{"formula": "Hf2Ta4Rh5Ir2Sb7", "sg": "P1", "case": "(1-10) surface", "xc": "r2SCAN", "remark": "may be polar", "specific surface energy [J m-2]": 1.77}
{"formula": "GeSi", "sg": "R-3m", "case": "(10-17) surface", "xc": "r2SCAN", "remark": "may be polar", "specific surface energy [J m-2]": 1.35}
{"formula": "Ni₃Co₃Ti₂", "sg": "Pmmm, No. 47", "case": "(010) face", "xc": "r2SCAN", "specific surface energy [J m-2]": 2.66}
{"formula": "SnTe₃", "sg": "R3̄m, No. 166", "case": "(101̄4) face", "xc": "r2SCAN", "specific surface energy [J m-2]": 0.11}
{"formula": "α-dysprosium(III) sulfide", "case": "(100) face", "xc": "r2SCAN", "specific surface energy [J m-2]": 0.49}
{"formula": "B₆AsP₅", "sg": "C2, No. 5", "case": "(102̄) face", "xc": "r2SCAN", "specific surface energy [J m-2]": 1.99}
{"formula": "TiTl₂O₃", "sg": "Cmcm, No. 63", "case": "(110) face", "xc": "r2SCAN", "specific surface energy [J m-2]": 0.17}
{"formula": "PtMgTe", "sg": "F4̄3m, No. 216", "case": "(210) face", "xc": "r2SCAN", "specific surface energy [J m-2]": 0.72}
{"formula": "half-Heusler SnInLi", "sg": "F4̄3m, No. 216", "case": "(111) face", "xc": "r2SCAN", "specific surface energy [J m-2]": 0.57}
{"formula": "Tc₂Mo₂Ti₃", "sg": "R3̄m, No. 166", "case": "(0001) face", "xc": "r2SCAN", "specific surface energy [J m-2]": 2.85}
{"formula": "Nd2Ir2O7", "sg": "Imm2", "case": "(011) surface", "xc": "r2SCAN", "specific surface energy [J m-2]": 1.33}
{"formula": "BiAsO₃", "sg": "P2₁2₁2, No. 18", "case": "(110) face", "xc": "r2SCAN", "specific surface energy [J m-2]": 0.15}
{"formula": "zinc aluminum selenide (ZnAl₂Se₄)", "sg": "Fd3̄m, No. 227", "case": "(100) face", "xc": "r2SCAN", "specific surface energy [J m-2]": 0.53}
{"formula": "Ti4CuAu3", "sg": "P4/nmm", "case": "(001) surface", "xc": "r2SCAN", "specific surface energy [J m-2]": 1.50}
{"formula": "Hf₂CN₄", "sg": "Immm, No. 71", "case": "(010) face", "xc": "r2SCAN", "specific surface energy [J m-2]": 0.91}
{"formula": "TaLi₆Sb₁₇O₄₈", "sg": "P1, No. 1", "case": "(011̄) face", "xc": "r2SCAN", "remark": "may be polar", "specific surface energy [J m-2]": 1.69}